Formula & Space group & System & Theory & Remark & Result & measured \\
\hline
orthorhombic AlCa3P3 & Pnma & point defect C_P, crystallographic site 4c, frac. coords. [0.04, 0.25, 0.35] & HSE06 & further charges may be stable & acceptor ionization energy (0/-1) 0.24 eV; E_c − ε(0/-1) 1.32 eV & - \\
monoclinic NaO4PZn & P2_1/c & point defect V_Zn & HSE06 & - & ε(-1/-2) − E_v 1.50 eV; E_c − ε(-1/-2) 4.37 eV & - \\
orthorhombic As4Ca3In2 & Pnnm & point defect Ca_In & r2SCAN+rVV10 with HSE06 band edges & - & acceptor ionization energy (0/-1) 0.01 eV; E_c − ε(0/-1) 0.86 eV & - \\
hexagonal SZn & - & point defect P_S & r2SCAN with HSE06 band edges & - & ε(+2/+1) − E_v 0.11 eV; E_c − ε(+2/+1) 3.33 eV; ε(+1/0) − E_v 0.25 eV; donor ionization energy (+1/0) 3.18 eV; acceptor ionization energy (0/-1) 0.95 eV; E_c − ε(0/-1) 2.48 eV & SZn (phase not stated): defect level above the valence band = 550 meV, or 0.55 eV (for P, acceptor) \\
cubic ordered In0.75Ga0.25P & P-43m & vanadium substitutional on Ga & HSE06 & - & acceptor ionization energy (0/-1) 1.49 eV; E_c − ε(0/-1) 0.08 eV & - \\
orthorhombic perovskite LaO3Tm & - & point defect V_O, crystallographic site 4c, frac. coords. [0.45, 0.25, 0.62] & DD-RSH-CAM & further charges may be stable; 4f levels left out & ε(-1/-2) − E_v 6.57 eV; E_c − ε(-1/-2) 1.17 eV & - \\
Rb2CdCl4 & I4/mmm & interstitial H & DD-RSH-CAM & - & ε(+1/-1) − E_v 4.74 eV; E_c − ε(+1/-1) 2.24 eV & - \\
2H-S2W & P6_3/mmc & point defect H_i & r2SCAN+rVV10 with HSE06 band edges & - & ε(+1/0) − E_v 0.98 eV; donor ionization energy (+1/0) 0.60 eV; acceptor ionization energy (0/-1) 1.18 eV; E_c − ε(0/-1) 0.40 eV & - \\